Q: What does r2SCANh give for wolframite-type zinc tungstate?
A: The net spin moment is 0.00 μ_B/atom.

Task: estimate the r²SCAN result for paraelectric lithium niobate (space group R3̄c).
Answer: net spin moment 0.00 μ_B/atom

Task: estimate the r2SCANh result for Ag₈RhV₇F₄₈ (space group R3̄) (remark: the magnetic order is undecided).
Answer: net spin moment 0.03 μ_B/atom

Task: estimate the r²SCAN result for SrCu2O2 (space group I41/amd).
Answer: net spin moment 0.00 μ_B/atom

Task: estimate the r²SCAN result for La2SnTe (space group Cmcm).
Answer: net spin moment 0.00 μ_B/atom

Q: What does r2SCAN+rVV10 give for Hf₂OsIr (space group Fm3̄m)?
A: The net spin moment is 0.13 μ_B/atom.

Q: What does r2SCAN+rVV10 give for lanarkite-type dilead molybdate?
A: The net spin moment is 0.00 μ_B/atom.

Task: estimate the r²SCAN result for lutetium pyrogermanate (space group C2/m).
Answer: net spin moment 0.00 μ_B/atom

Task: estimate the GGA-PBEsol result for Zr₃Cu₄Ge₄ (space group Immm).
Answer: net spin moment 0.00 μ_B/atom

Task: estimate the r²SCAN result for ErMoO₄Br (space group P1̄) (remark: 4f moments left out).
Answer: net spin moment 0.00 μ_B/atom

Task: estimate the r2SCAN+rVV10 result for Ag2ZnSnTeSe3 (space group Cm).
Answer: net spin moment 0.00 μ_B/atom

Task: estimate the r2SCAN+rVV10 result for Ag₂H₃C₆O₄SCl (space group P2₁/c).
Answer: net spin moment 0.00 μ_B/atom

Q: What does r²SCAN give for CeAg₂Si₂ (space group I4/mmm) (remark: the magnetic order is undecided)?
A: The net spin moment is 0.00 μ_B/atom.

Task: estimate the r2SCAN+U result for Ba₄CaTi₅O₁₅ (space group P4/mmm).
Answer: net spin moment 0.00 μ_B/atom

Task: estimate the r2SCANh result for Sr₂₄Ti₇O₃₆(CO₄) (space group I4̄m2).
Answer: net spin moment 0.00 μ_B/atom

Q: What does HSE06 give for WTe3O12 (space group P-1)?
A: The net spin moment is 0.00 μ_B/atom.

Q: What does r2SCAN+rVV10 give for Y₃Cu₁₁ (space group Immm)?
A: The net spin moment is 0.00 μ_B/atom.

Task: estimate the HSE06 result for CuAlTeS (space group I2₁2₁2₁).
Answer: net spin moment 0.00 μ_B/atom

Q: What does r²SCAN give for zirconium(IV) nitride (space group C2/m)?
A: The net spin moment is 0.00 μ_B/atom.

Task: estimate the r²SCAN result for Ca₅LaGeSbN₂ (space group Pmmm).
Answer: net spin moment 0.00 μ_B/atom

Task: estimate the r²SCAN result for Sc3ReSi3 (space group Pnma) (remark: the magnetic order is undecided).
Answer: net spin moment 0.04 μ_B/atom

Q: What does HSE06 give for Na2TeO4 (space group Pbcn)?
A: The net spin moment is 0.00 μ_B/atom.

Q: What does r2SCAN+rVV10 give for Cu₂GaAlO₄ (space group P2/m)?
A: The net spin moment is 0.00 μ_B/atom.

Task: estimate the r²SCAN result for Sc₉In₃O₂ (space group P3̄m1).
Answer: net spin moment 0.27 μ_B/atom

Q: What does r²SCAN give for cobaltite (cobalt sulfarsenide)?
A: The net spin moment is 0.00 μ_B/atom.

Task: estimate the HSE06 result for GaV₃O₈ (space group Cm).
Answer: net spin moment 0.00 μ_B/atom

Q: What does B3LYP give for MgCd₁₅Se₁₆ (space group Im3̄m)?
A: The net spin moment is 0.00 μ_B/atom.

Q: What does r²SCAN give for Nb₃Sb₂Te₅ (space group P4₂/mnm)?
A: The net spin moment is 0.00 μ_B/atom.

Q: What does r2SCAN+rVV10 give for V2Ru (space group I4/mmm)?
A: The net spin moment is 0.00 μ_B/atom.

Q: What does r²SCAN give for Ba₂SrWO₆ (space group C2/m)?
A: The net spin moment is 0.00 μ_B/atom.

Task: estimate the r2SCAN+rVV10 result for Ge₄TeSe₃ (space group P3m1).
Answer: net spin moment 0.00 μ_B/atom

Task: estimate the r2SCAN+rVV10 result for CaCdO₂ (space group P4/mmm).
Answer: net spin moment 0.00 μ_B/atom